{"compound": "Rb2HI", "space_group": "P4/mmm", "method": "LDA", "atomic volume [Å³ per atom]": 39.2}
{"compound": "NRe₃", "space_group": "#187", "method": "PBEsol", "atomic volume [Å³ per atom]": 12.1}